At the optB86b-vdW+SOC level, AgMnO₂ (space group C2/m) ((100) plane strained biaxially by -1%) (remark: not the ground state) shows a total magnetic moment per atom of 1.00 μB/atom.